crystal  symmetry  system  theory  remark  result
tetragonal calcium rhodium thallium germanide (CaRh₂TlGe)  I4mm  at 5 GPa  OFR2  -  density of states within about 0.2 eV of the Fermi energy 0.393 states/eV per atom
wurtzite GaP  P63mc  +0.8% uniaxial strain along [11-20]  LDA  -  E_strained − E_unstrained 0.535 meV per atom; uniaxial stress (tension positive) 1.114 GPa
CdZn7S7Se  P3m1  -  GGA-PBEsol  -  atomic volume 20.2 Å^3/atom
YMgRh2Ge2  P-3m1  -  r²SCAN  -  electrical resistivity at 300 K 19.5 micro-ohm cm
orthorhombic potassium sodium carbide (KNaC₂)  Pmmn  -  GGA-PBEsol  -  atomic volume 19.6 Å^3/atom
orthorhombic hafnium molybdenum germanide (HfMoGe)  Pnma  +1.5% uniaxial strain along [010], other dimensions held  SevenNet-l3i5 (machine-learned potential)  without LO-TO splitting  highest-frequency Γ mode without LO–TO splitting 264 cm⁻¹
tetragonal calcium tungsten phosphide (Ca₃W₂P₆)  I4/mmm  -  HSE  without LO-TO splitting  highest-frequency Γ mode without LO–TO splitting 498 cm⁻¹
monoclinic gold silver sulfide (AuAgS₄)  P2/c  -  GGA-PBEsol  -  GH 21.97 GPa; Hill-averaged Young's modulus 56.83 GPa; Poisson's ratio from the Hill-averaged bulk and shear moduli 0.294; vL (polycrystal) 3.510 km s⁻¹; polycrystalline shear wave velocity 1.897 km s⁻¹